According to DFT-r2SCAN, SrCuSb2O5 [R-3] has a volume of 15.5 Å³/atom.
According to DFT-r2SCAN, NaOsSiO₅ [No. 15] has a density of 5.78 g/cm³, an energy above competing phases of -2 meV/atom and a cohesive energy of 5.55 eV/atom.